First-principles data

Calculations on Cs3F5 (space group Fdd2) with r²SCAN yield an avg. Bader vol. (Cs) of 34.0 Å3 and an avg. Bader vol. (F) of 16.2 Å3.